Calculated properties

monoclinic MoTeC2Se2 (#10) by SevenNet-0 (machine-learned potential) (remark: doubtful: it relaxed to a cell whose proportions differ from the given one's by over 8%) → heat of formation 0.70 eV/atom
orthorhombic Ir2GeSi (#31), -3% [100] uniaxial strain by PET-OMAD-S (machine-learned potential) → strain-induced change in total energy 0.719 meV per atom, uniaxial tensile stress (negative in compression) -0.364 GPa
tetragonal Fe5Co3Pt2 (#123) by PW91 → net spin moment 2.01 μ_B/atom
orthorhombic ZrTiO4 (#30) by MACE-MPA-0+D3(BJ) (machine-learned potential) → heat of formation -3.37 eV/atom [lab value: ZrTiO4 (Pbcn): formation enthalpy -2024.1 kJ/mol (298 K)]